Q: What does DFT (r2SCAN) give for the P-4m2 phase of Si3Ge with thallium substituted for 3.12% of its germanium atoms (3.8×10²⁰ dopants per cm³) (chemically ordered alloy, periodic neutral impurities, r2SCAN lattice of the undoped host, spin-orbit coupling neglected) (remark: not checked against measurements)?
A: The no. of itinerant holes per dopant atom is 1.

Q: What does DFT (r2SCAN) give for the P-4m2 phase of InAlP2 with zinc substituted for 3.12% of its aluminum atoms (3.4×10²⁰ dopants per cm³) (chemically ordered alloy, periodic neutral impurities, r2SCAN lattice of the undoped host, spin-orbit coupling neglected) (remark: not checked against measurements)?
A: The no. of itinerant holes per dopant atom is 1.

Q: What does HSE06 on r2SCAN geometries give for Hg-substituted InP (F-43m, 3.12% Hg occupancy on the In site, 6.1×10²⁰ cm⁻³) (non-SOC calculation, ordered array of charge-neutral dopants, undoped r2SCAN+rVV10 cell parameters) (remark: not checked against measurements)?
A: The no. of itinerant holes per dopant atom is 1 and the computed bandgap of the undoped material is 1.393 eV.

Task: estimate the TASK on r2SCAN geometries result for Ca-substituted InP (F-43m, 1.56% Ca occupancy on the In site, 3.1×10²⁰ cm⁻³) (non-SOC calculation, ordered array of charge-neutral dopants, undoped r2SCAN+rVV10 cell parameters) (remark: not checked against measurements).
Answer: no. of itinerant holes per dopant atom 1